Compound	Symmetry	Functional	Elastic-constant Debye temperature T_D [K]	expt.
monoclinic GdGeO	C2/m, No. 12	SevenNet-l3i5 (machine-learned potential)	306.9	-
monoclinic Y2Si3N6	C2/m, No. 12	PET-OMat-S (machine-learned potential)	606.7	-
monoclinic PbCd3Se2Te2	Cm, No. 8	r2SCAN	122.4	-
orthorhombic silica	C2221, No. 20	r2SCAN	463.1	SiO2 (amorphous): Debye temperature 498.5 K (298 K, from elastic constants, ultrasonic pulse)
trigonal RbCu3O2	P-3m1, No. 164	PBEsol	171.6	-
hexagonal CsZnSb	P63/mmc, No. 194	PBEsol	190.2	-
monoclinic CsRb2InBr4	P2/m, No. 10	PBEsol	126.6	-
tetragonal HfNi2Cu	P4/mmm, No. 123	PBEsol	370.8	-